DFT results

r2SCAN predicts that CuW26 [Im-3m, cubic] (nonmagnetic calculation) has a density of 18.85 g/cm³, a cohesive energy of 7.75 eV/atom and a states at Fermi level of 0.474 per eV per atom. r2SCAN predicts that TaPa [P4/nmm, tetragonal] has a density of 16.24 g/cm³, an energy above competing phases of 100 meV/atom, a cohesive energy of 7.07 eV/atom and a states at Fermi level of 1.26 per eV per atom. r2SCAN gives Ti14Ba3N21 [R3, rhombohedral] a density of 4.63 g/cm³, an energy above competing phases of 36 meV/atom, a cohesive energy of 6.13 eV/atom and a states at Fermi level of 0.24 per eV per atom. r2SCAN+rVV10 predicts that MgLi5SbSe2 [Imm2, orthorhombic] has a density of 3.10 g/cm³, an energy above competing phases of 47 meV/atom and a cohesive energy of 3.14 eV/atom. r2SCAN predicts that SrLu2Se4 [Pnma] has a density of 6.67 g/cm³ and a cohesive energy of 5.14 eV/atom. Experimentally, SrLu2Se4 (Pnma) has a density of 6.74 g/cm³ (CaFe2O4 type, X-ray density). r2SCAN+rVV10 gives WBS4 [P2_1, monoclinic] a density of 4.59 g/cm³, an energy above competing phases of 15 meV/atom and a cohesive energy of 5.17 eV/atom. r2SCAN gives Sn3Pd5RuLa3Ca3 [Amm2, orthorhombic] a density of 7.23 g/cm³, an energy above competing phases of 91 meV/atom, a cohesive energy of 4.38 eV/atom and a states at Fermi level of 0.52 per eV per atom. r2SCAN predicts that Zr3Pt2C2 [R-3m] has a density of 10.51 g/cm³, an energy above competing phases of 226 meV/atom, a cohesive energy of 7.08 eV/atom and a states at Fermi level of 0.47 per eV per atom. r2SCAN predicts that MgSb2O6 (magnesium antimonate) [P4_2/mnm, tetragonal] has a density of 5.99 g/cm³ and a cohesive energy of 4.60 eV/atom. Experiment gives it a density of 5.99 g/cm³ (byströmite, calculated from X-ray cell). r2SCAN+rVV10 gives AlTaO4 (aluminum orthotantalate) [I4_1md, tetragonal] a density of 7.35 g/cm³, an energy above competing phases of 45 meV/atom and a cohesive energy of 7.13 eV/atom. As measured, AlTaO4 (alumotantite, Pbcn) has a density of 7.47 g/cm³. r2SCAN gives CrY6O12 [R-3, rhombohedral] a density of 5.17 g/cm³ and a cohesive energy of 6.65 eV/atom. r2SCAN+rVV10 gives BiSrNa3O5 [C2/m, monoclinic] a density of 5.43 g/cm³, an energy above competing phases of 1 meV/atom and a cohesive energy of 4.07 eV/atom. r2SCAN+rVV10 predicts that BiAu3Pd4 [I4/mmm, tetragonal] has a density of 15.19 g/cm³, an energy above competing phases of 13 meV/atom, a cohesive energy of 4.14 eV/atom and a states at Fermi level of 0.46 per eV per atom. rev-vdW-DF2 predicts that α-diantimony tritelluride has a density of 6.34 g/cm³, an energy above competing phases of -31 meV/atom and a states at Fermi level of 0.00 per eV per atom. In experiments on it, the density is 6.5 g/cm³ (rhombohedral). r2SCAN predicts that Ir7Mg4As6 [Im-3m, cubic] has a density of 11.76 g/cm³, an energy above competing phases of 6 meV/atom, a cohesive energy of 4.85 eV/atom and a states at Fermi level of 0.35 per eV per atom. r2SCAN gives TaScC [F-43m, cubic] a density of 8.64 g/cm³, a cohesive energy of 7.10 eV/atom and a states at Fermi level of 0.355 per eV per atom. r2SCAN+rVV10 predicts that Zr5TiMo12O47Se [Cm] has a density of 4.03 g/cm³. PBEsol predicts that Re2W5C7 [Amm2, orthorhombic] has a density of 16.09 g/cm³, an energy above competing phases of 22 meV/atom and a states at Fermi level of 0.19 per eV per atom. r2SCAN predicts that Sr11P6O2 [C2, monoclinic] has a density of 3.66 g/cm³ and a cohesive energy of 4.00 eV/atom. HSE06+D3 predicts that Mo17RuS36 [Amm2, orthorhombic] has a density of 5.33 g/cm³ and an energy above competing phases of 50 meV/atom. r2SCAN gives Ga3Hf10C6 [Pm, monoclinic] a density of 11.34 g/cm³, an energy above competing phases of 107 meV/atom, a cohesive energy of 7.02 eV/atom and a states at Fermi level of 0.31 per eV per atom. r2SCAN predicts that RuCaGe3 [Pm-3n, cubic] has a density of 6.52 g/cm³, a cohesive energy of 4.44 eV/atom and a states at Fermi level of 0.415 per eV per atom. r2SCAN predicts that ZrBe4N4 [P4/nbm, tetragonal] has a density of 4.11 g/cm³ and a cohesive energy of 5.65 eV/atom. r2SCAN+rVV10 predicts that Ba2Ge2BN [P2_1/m, monoclinic] has a density of 4.99 g/cm³, an energy above competing phases of 13 meV/atom, a cohesive energy of 4.90 eV/atom and a states at Fermi level of 0.16 per eV per atom. r2SCAN predicts that Cd2Pd2Ba [I4/mmm, tetragonal] has a density of 7.94 g/cm³, an energy above competing phases of 39 meV/atom, a cohesive energy of 2.99 eV/atom and a states at Fermi level of 0.34 per eV per atom. r2SCAN+rVV10 predicts that Y4As2Se3 [P-3m1, trigonal] has a density of 5.12 g/cm³, an energy above competing phases of 101 meV/atom and a cohesive energy of 5.44 eV/atom. r2SCAN+rVV10 predicts that In2LiAsTeSe [Imm2, orthorhombic] has a density of 5.00 g/cm³, an energy above competing phases of 12 meV/atom and a cohesive energy of 3.23 eV/atom. r2SCAN gives Sn6Co3NiTe6 [R-3, rhombohedral] a density of 7.30 g/cm³, an energy above competing phases of 39 meV/atom, a cohesive energy of 3.44 eV/atom and a states at Fermi level of 0.29 per eV per atom. r2SCAN gives Ti3Al7 [C2/m] a density of 3.53 g/cm³, an energy above competing phases of 27 meV/atom, a cohesive energy of 4.35 eV/atom and a states at Fermi level of 0.45 per eV per atom. HSE06 predicts that PbCu12Be5Ge6Se24 [C2] has a density of 5.45 g/cm³ and an energy above competing phases of 42 meV/atom. r2SCAN gives Pt2Ti4CN2 [P-3m1, trigonal] a density of 9.76 g/cm³, an energy above competing phases of 113 meV/atom, a cohesive energy of 6.58 eV/atom and a states at Fermi level of 0.54 per eV per atom. r2SCAN predicts that PdLu6Cl10 [P-1, triclinic] has a density of 5.43 g/cm³, an energy above competing phases of 83 meV/atom and a cohesive energy of 4.55 eV/atom.